DFT results

Task: estimate the r2SCAN+rVV10 result for the reaction Ga-O + H2S → Ga-SH + H-O of one molecule with one Ga-O bond in Ga2O3 glass (one site chosen for a low-lying transition state, bond length 1.91 Å, 5 O on the attacked Ga, 3 Ga on the leaving O at 120° and 121° to the bond, molecule alongside prior to reaction) (remark: a learned potential made the glass).
Answer: distance between the attacked Ga and the leaving O 1.93 Å, Ga–S distance (attacked atom to the molecule's S) 3.28 Å, S–H distance (S from the molecule, H the transferred atom) 1.35 Å and O(leaving)–H(transferred) distance 2.31 Å